Calculated properties

r2SCAN+D3(BJ) run on triclinic C₈H₁₆N₂O₈S₂ (space group P1̄), at 6 GPa (remark: doubtful: the cell isn't fully relaxed) finished: CBM effective mass = 3.78 m₀
rev-vdW-DF2 run on trigonal Ga₇AlTe₂Se₆ (space group P3m1), +2% uniaxial strain along [1-100], other dimensions held finished: CBM effective mass = 0.08 m₀
r2SCAN run on monoclinic HgPbZn₈Se₆Te₄ (space group C2) finished: CBM effective mass = 0.19 m₀
N12 run on orthorhombic C₁₄H₈Se₂ (space group Pbca), at 4 GPa finished: CBM effective mass = 1.58 m₀
PBEsol run on Ba5SrTi4O14 (space group Amm2), at 1.5 GPa finished: CBM effective mass = 0.60 m₀
PBEsol run on tetragonal RbMgNaTe₂ (space group I4̄m2) finished: CBM effective mass = 0.20 m₀
r2SCAN run on orthorhombic Ta₂MoO₈ (space group Cmm2), at 5 GPa (remark: doubtful) finished: CBM effective mass = 0.61 m₀
r2SCAN+D3(BJ)-ATM run on triclinic C₄H₈N₂O₂Se (space group P1̄), +1% biaxial strain in the (010) plane, other dimensions held (remark: doubtful: the cell may not be fully relaxed) finished: CBM effective mass = 3.70 m₀
PBEsol run on wolframite-type InTaO₄, +2% biaxial strain in the (010) plane finished: CBM effective mass = 1.02 m₀
LDA run on orthorhombic CN (space group Pnnm), at 4 GPa (remark: doubtful: the k-points may have missed a band edge, or a crossing of bands) finished: CBM effective mass = 1.02 m₀
PBEsol run on InAl5As5Sb (space group Cm) finished: CBM effective mass = 0.10 m₀
PBEsol+D3(BJ) run on orthorhombic SrCaMgPAs (space group Cmc2₁), +3.6% biaxial strain in the (100) plane finished: CBM effective mass = 0.15 m₀
MN15-L run on monoclinic Se₂S (space group P2₁) (remark: doubtful) finished: CBM effective mass = 0.57 m₀
PBEsol run on monoclinic ordered CdS₀.₆Se₀.₄ (space group Cm) finished: CBM effective mass = 0.08 m₀
r2SCAN run on orthorhombic Zn₂PN₃ (space group Cmc2₁), +1.2% uniaxial strain along [100] finished: CBM effective mass = 0.33 m₀
HSE06 run on ordered SnSe₀.₇₅Te₀.₂₅, atomically thin sheet, +0.75% biaxial strain in its plane (remark: doubtful) finished: CBM effective mass = 0.16 m₀